With WC, we obtain for Pb$_{\mathrm{Ga}}$ in Ga$_2$Te$_5$ (digallium pentatelluride) in #87 (1 out of 16) (remark: doubtful: the moment doesn't fit the electron count, so bands are partly filled on this k-mesh) a net spin magnetisation per cell of 0.628 μ_B and a largest on-site spin moment of 0.093 μ_B.